crystal & symmetry & method & volume [Å³ per atom] \\
\hline
KLiTaNbO6 & R3, #146 & DFT-r2SCAN & 12.4 \\